DFT results

Task: estimate the PBEsol ΔSCF on r2SCAN+rVV10 geometries result for an O atom (in C9H17N2O3Zr; bonded to H and O; accepting an H bond from O, donating an H bond to O) of the adsorbed product of the step O-Zr(C5H5)(NMe2)2* + O3 → O-Zr(C5H5)(NMe2)(NMeCH2-OOOH)* (earlier: ZrCp(NMe2)3 binds at O-H and loses NMe2 as HNMe2) on α-cristobalite SiO$_2$(101) slab with single (Q3) silanols at a coverage of 4.9 nm⁻² (surface concentration Γ = 0.61 nm⁻²) (remark: not checked against measurements; the product may have lower forms; less sure, as electrons probably drifted into a level that the hole pulls down).
Answer: O 1s XPS chemical shift referenced to the O-bonded O atom of gas-phase O$_3$ -2.67 eV

Task: estimate the scalar-relativistic Hartree-Fock result for an isolated system of one neutral nickel atom and one neutral xenon atom (most stable electronic state found, E = 0 for the dissociated atoms) (remark: not checked against measurements).
Answer: pair interaction energy at an interatomic distance of 2.2 Å 3.352 eV, pair interaction energy at an interatomic distance of 2.4 Å 2.138 eV, pair interaction energy at an interatomic distance of 2.6 Å 1.409 eV and pair interaction energy at an interatomic distance of 2.8 Å 0.945 eV

Q: What does r2SCAN meta-GGA give for an O atom (bonded to 1 In, 1 Ga and 1 Zn; 3.85 Å from the defect) at interstitial H (charge +1; as a hydroxyl; nearest metals Ga at 2.3 Å, In at 2.5 Å, Ga at 2.5 Å, Zn at 2.6 Å and Ga at 2.7 Å) in a-InGaZnO$_4$ (cooling rate 270 K/ps) (remark: not checked against measurements; a learned potential made the glass; without the cell's charged background, about 0.2 eV higher per unit of positive charge; with the core hole its sign may differ)?
A: The O 1s BE shift (initial state only) vs. mean O BE of the defect-free film is 0.23 eV and the initial-state oxygen 1s core-electron binding energy minus that of the same atom without the defect is 0.19 eV.

Q: What does harmonic transition-state theory on rev-vdW-DF2 give for the decomposition of Si$_2$Cl$_6$* to SiCl$_2$SiCl$_3$* + Cl* over silicon-terminated tetragonal MoSi$_2$(112) with preadsorbed oxygen (9.7 atoms/nm²) (1.24 nm² surface supercell) (remark: this method missed its lab check on clean surfaces' barriers; the layer has a lower arrangement that the search missed; the surface itself rearranges; counts from the reactant's rearranged layer; the search may have missed a lower arrangement of the layer; may include a further rebuilding of the surface; the barrier may be too low, as DFT didn't follow the whole path)?
A: The log10 of the reactive sticking coefficient at 300 °C, neglecting site blocking by the layer is -8.0.

Task: estimate the r2SCAN+rVV10//rev-vdW-DF2 result for the reaction Ti(CH3NCH2)(N(CH3)2)3* → Ti(N(CH3)2)3* + CH3NCH2* on Al-terminated γ-TiAl(110) (remark: the same calculation in rev-vdW-DF2 missed its lab check; the energy of spin polarization is rev-vdW-DF2's; a lower path, on which other bonds change too, may exist; the slab's lower magnetic state isn't used).
Answer: activation energy from the adsorbed reactant 0.74 eV

Task: estimate the transition-state theory on HSE06-D3(BJ)//r2SCAN+rVV10 result for the reaction BuSH → SBu* + H* (by S-H scission, opening one of the surface's Si-Si bonds; BuSH = butanethiol) on Si(100)-(2×1), with one Cl on each dimer atom (1.18 nm² cell, gas at 10 Pa) (remark: r2SCAN+rVV10 missed its lab check on sticking probabilities; the product can fall back, so it assumes a further step that takes 1 s; with estimated vibrations).
Answer: log10 of the net rate per site in s⁻¹ at 150 °C, ignoring competing reactions -15.2, log10 of the net rate per site in s⁻¹ at 250 °C, ignoring competing reactions -14.6, log10 of the net rate per site in s⁻¹ at 350 °C, ignoring competing reactions -14.6 and log10 of the net rate per site in s⁻¹ at 450 °C, ignoring competing reactions -14.6

Q: What does r2SCAN on HSE06 geometries give for a $\mathrm{N_{i}}$ center in ordered Hf$_{0.5}$Zr$_{0.5}$O$_2$ in Pc, #7 (polar orthorhombic phase, Hf and Zr in alternate (001) planes, charge -2, spin 1/2, about C1 symmetry, nucleus: O with 1 N at 2.05 Å, 3 Zr at 2.12 to 2.75 Å and 1 Hf at 2.14 Å, part of the defect, 2.05 Å from the atom with the most spin) (remark: this charge is never the stable one)?
A: The site spin magnetisation (Voronoi-cell integration) is 0.205 electrons.

Task: estimate the PBEsol ΔSCF on HSE06 geometries result for an Al atom (bonded to 4 O at 1.75 to 1.81 Å; 1.0 Å into the amorphous Al2O3 from the interface) in a stack of Al2O3 on Ga-terminated GaAs(001) (remark: atoms' shifts narrowly missed their lab check; one small model of the interface; the frozen core made Al's shifts 12% off in test molecules).
Answer: Al 2p chemical shift from the average binding energy in the bulk-like region of the amorphous Al$_2$O$_3$ -0.47 eV, Al 2p binding-energy shift in the initial-state approximation, referenced to the mean line inside the amorphous Al$_2$O$_3$ layer -0.13 eV and core-hole screening contribution to the Al 2p shift with respect to the average line in the interior of the amorphous Al$_2$O$_3$ -0.34 eV